First-principles data

[PBE] SrZn13 in Fm-3c, neutral Zn vacancy (12-fold site), 28-atom cell: density of states within about 0.4 eV of the Fermi energy = 0.186 states/eV per atom
[r²SCAN] SnSi₅C₆ in P31m, aluminum on the silicon site (Al_Si) (site 2 of 2), 1/15 substitution: substitution energy = 1.33 eV
[PBEsol] Li₂VAlO₄ in Pmmn, (1 0 0) surface, slab thickness = 6.1 Å: maximum site-projected spin moment = 1.382 μ_B
[PBEsol] ordered Nb₀.₅Ta₀.₅Mo in I4/mmm, ε_biaxial = -3%, strain plane (001): lattice parameter a = 4.379 Å, unit-cell edge length c = 6.556 Å
[LDA] ordered Na₀.₅Li₀.₅Ta₀.₅Nb₀.₅O₃ in R3 (remark: doubtful): mh* (harmonic average over directions) = 2.152 m₀
[PBE] CdHgSeTe in P3m1, neutral F interstitial, 36-atom cell, from the pure elements: formation enthalpy = -1.68 eV
[RPBE] rock-salt scandium antimonide in Fm-3m, (0 0 1) surface, slab thickness = 5.9 Å (remark: doubtful: it includes the strain energy of another functional's geometry): surface energy γ = 0.38 J/m2
[rev-vdW-DF2] 4H-silicon carbide, (10-10) surface, 8.0-Å-thick slab passivated with hydrogen: conduction band minimum below the vacuum level = 2.46 eV